Compound, Symmetry, Method, Result
rhombohedral Hf8CN4, R-3m, r2SCAN meta-GGA, Hf 5d PDOS at EF (states/eV/Hf atom) 0.62; C 2p PDOS at EF (states/eV/C atom) 0.099; N 2p PDOS at EF (states/eV/N atom) 0.12
orthorhombic Mg6GaBi, Amm2, r2SCAN meta-GGA, Ga 4s PDOS at EF (states/eV/Ga atom) 0.095; Ga 4p PDOS at EF (states/eV/Ga atom) 0.50; Bi 6s PDOS at EF (states/eV/Bi atom) 0.027; Bi 6p PDOS at EF (states/eV/Bi atom) 0.34
tetragonal AgSn2, I4/mcm, r2SCAN meta-GGA, Ag 4d PDOS at EF (states/eV/Ag atom) 0.060; Sn 5s PDOS at EF (states/eV/Sn atom) 0.096; Sn 5p PDOS at EF (states/eV/Sn atom) 0.41
orthorhombic Zr2AuZn3, Fmmm, r2SCAN meta-GGA, Zr 4d PDOS at EF (states/eV/Zr atom) 1.09; Au 5d PDOS at EF (states/eV/Au atom) 0.10; Zn 3d PDOS at EF (states/eV/Zn atom) 0.016
orthorhombic SrAg7Al5, Imm2, r2SCAN meta-GGA, Sr 4d PDOS at EF (states/eV/Sr atom) 0.58; Ag 4d PDOS at EF (states/eV/Ag atom) 0.046; Al 3p PDOS at EF (states/eV/Al atom) 0.29
orthorhombic Sr3IrZn, Pmmn, r2SCAN meta-GGA, Sr 4d PDOS at EF (states/eV/Sr atom) 0.54; Ir 5d PDOS at EF (states/eV/Ir atom) 0.27; Zn 3d PDOS at EF (states/eV/Zn atom) 0.006
rhombohedral La8PtAs3Te4, R-3m, r2SCAN+rVV10, Te 5p PDOS at EF (states/eV/Te atom) 0.050
RhTe, P21/c, r2SCAN meta-GGA, Rh 4d PDOS at EF (states/eV/Rh atom) 0.59; Te 5s PDOS at EF (states/eV/Te atom) 0.042; Te 5p PDOS at EF (states/eV/Te atom) 0.26
Sr2Zn3Al4Sn, P-4m2, r2SCAN meta-GGA, Sr 4d PDOS at EF (states/eV/Sr atom) 0.34; Zn 3d PDOS at EF (states/eV/Zn atom) 0.009; Al 3p PDOS at EF (states/eV/Al atom) 0.28; Sn 5s PDOS at EF (states/eV/Sn atom) 0.034; Sn 5p PDOS at EF (states/eV/Sn atom) 0.19
orthorhombic LaAu2Al4, Pnma, r2SCAN meta-GGA, La 5d PDOS at EF (states/eV/La atom) 0.42; La 4f PDOS at EF (states/eV/La atom) 0.084; Au 5d PDOS at EF (states/eV/Au atom) 0.042; Al 3p PDOS at EF (states/eV/Al atom) 0.19
orthorhombic Sr4Pt3Cu, Pmm2, r2SCAN meta-GGA, Sr 4d PDOS at EF (states/eV/Sr atom) 0.24; Pt 5d PDOS at EF (states/eV/Pt atom) 0.091; Cu 3d PDOS at EF (states/eV/Cu atom) 0.040
LaNi5Al7, Imm2, r2SCAN meta-GGA, La 5d PDOS at EF (states/eV/La atom) 0.53; La 4f PDOS at EF (states/eV/La atom) 0.042; Ni 3d PDOS at EF (states/eV/Ni atom) 0.41; Al 3p PDOS at EF (states/eV/Al atom) 0.22
rhombohedral MnGa, R-3m, r2SCAN meta-GGA, Mn 3d PDOS at EF (states/eV/Mn atom) 0.72; Ga 4s PDOS at EF (states/eV/Ga atom) 0.040; Ga 4p PDOS at EF (states/eV/Ga atom) 0.24
Ti2Pd6Au, C2/m, r2SCAN meta-GGA, Ti 3d PDOS at EF (states/eV/Ti atom) 1.63; Pd 4d PDOS at EF (states/eV/Pd atom) 0.30; Au 5d PDOS at EF (states/eV/Au atom) 0.10
BaIrInSn, R3m, r2SCAN meta-GGA, Ba 5d PDOS at EF (states/eV/Ba atom) 0.51; Ir 5d PDOS at EF (states/eV/Ir atom) 0.64; In 5s PDOS at EF (states/eV/In atom) 0.036; In 5p PDOS at EF (states/eV/In atom) 0.46; Sn 5s PDOS at EF (states/eV/Sn atom) 0.044; Sn 5p PDOS at EF (states/eV/Sn atom) 0.45
orthorhombic Y3NiAl, Pnma, r2SCAN meta-GGA, Y 4d PDOS at EF (states/eV/Y atom) 0.85; Ni 3d PDOS at EF (states/eV/Ni atom) 0.43; Al 3p PDOS at EF (states/eV/Al atom) 0.54